First-principles data

Formula & Symmetry & System & expt. & Method & Remark & Result \\
\hline
Li5H4F & R-3m & - & - & HSE06 & - & formation energy from the elements -0.97 eV atom⁻¹ \\
ordered InP0.5As0.25Sb0.25 & P-4m2 & - & - & r2SCAN & doubtful: the gap is so narrow that the bands may be inverted & me* 0.02 m_0 \\
AgCu2Al & I4/mmm & - & - & PBEsol & - & formation energy from the elements -0.11 eV atom⁻¹ \\
KGaGeSe2S2 & C2 & - & - & PBEsol & - & me* 0.39 m_0 \\
LaO2 & Immm & - & - & HSE06+BSE & doubtful & Eb (lowest direct exciton) 1.187 eV; BSE refractive index at 589 nm 2.038 \\
BiSBr & P21/m & (100) in-plane biaxial strain of +0.8% & unstrained BiSBr (SbSI type, Pnma): band gap = 1.88 eV & rVV10 & - & theoretical band gap 1.15 eV \\
Y2In & P63/mmc & uniaxial [1-100] strain of +2.4%, laterally clamped & - & mBEEF & - & theoretical band gap 0.00 eV \\
YNbN2 & P63/mmc & (0001) in-plane biaxial strain of +4.5% & - & HSE06 & without LO-TO splitting & highest optical phonon frequency at Γ 662 cm⁻¹ \\